Computed values

compound, space group, system, method, remark, surface energy σ [J m⁻²]
RbPtO6I, "P312, trigonal", "(11-20) face, slab thickness = 7.8 Å", TM, doubtful: it includes the strain energy of another functional's geometry, 1.11